Calculated properties

Task: estimate the transition-state theory on HSE06-D3(BJ)//r2SCAN+rVV10 result for the reaction O-[C4H12NSi]* + MoCp2H2 → O-MoH(C5H5)2* + [C4H12NSi]H (MoCp2H2 = bis(cyclopentadienyl)dihydridomolybdenum) at a full inhibitor layer of bis(dimethylamino)dimethylsilane (bound by SiMe2(NMe2)2 + H* → SiC4H12N* + C2H7N; 2.1 per nm²), less one molecule per cell, on a-SiO$_{2}$ (4.1 OH/nm²) (surface cell area 1.45 nm², p = 10 Pa) (remark: not checked against measurements; an unconfirmed saddle; one patch of a glass that a learned potential made; the reference layer relaxed to a lower form; the slab has a lower form; with estimated vibrations).
Answer: log10 of the net rate per site in s⁻¹ at 150 °C, for this reaction in the absence of competing ones -28.6, log10 of the net rate per site in s⁻¹ at 250 °C, for this reaction in the absence of competing ones -23.2 and log10 of the net rate per site in s⁻¹ at 350 °C, for this reaction in the absence of competing ones -19.5